Calculated properties

[HSE06 on r2SCAN geometries] InGaZnO4 (amorphous, low density, 4.75 g/cm³), O atom (bonded to 1 In, 1 Ga and 1 Zn at 1.85 to 2.11 Å), quenched structure 2, no defects (remark: such values missed their lab check; a learned potential made the glass): nuclear quadrupole coupling constant C_Q of ¹⁷O = 5.41 MHz